{"formula": "trigonal SnErKI6", "sg": "#149", "xc": "r2SCAN+rVV10", "field gradient Vzz (I) [×10²¹ V/m²]": -19.9, "field gradient's asymmetry (I)": 0.44, "quadrupole coupling size (I) [MHz]": 331, "highest NQR line (I) [MHz]": 95.9}
{"formula": "Hf2ZnIn", "sg": "P4/mmm", "xc": "r2SCAN", "field gradient Vzz (Hf) [×10²¹ V/m²]": 9.24, "field gradient's asymmetry (Hf)": 0.00, "quadrupole coupling size (Hf) [MHz]": 753, "highest NQR line (Hf) [MHz]": 161, "field gradient Vzz (Zn) [×10²¹ V/m²]": -4.78, "field gradient's asymmetry (Zn)": 0.00}
{"formula": "BaSr2CaS4", "sg": "P2/m", "xc": "r2SCAN+rVV10", "field gradient Vzz (Ba) [×10²¹ V/m²]": -2.73, "field gradient's asymmetry (Ba)": 0.22, "quadrupole coupling size (Ba) [MHz]": 15.6, "highest NQR line (Ba) [MHz]": 7.87, "field gradient Vzz (Ca) [×10²¹ V/m²]": 0.35, "field gradient's asymmetry (Ca)": 0.51}
{"formula": "monoclinic NiYRbS3", "sg": "#11", "xc": "r2SCAN+rVV10", "field gradient Vzz (Ni) [×10²¹ V/m²]": 3.76, "field gradient's asymmetry (Ni)": 0.97, "quadrupole coupling size (Ni) [MHz]": 14.7, "highest NQR line (Ni) [MHz]": 8.45}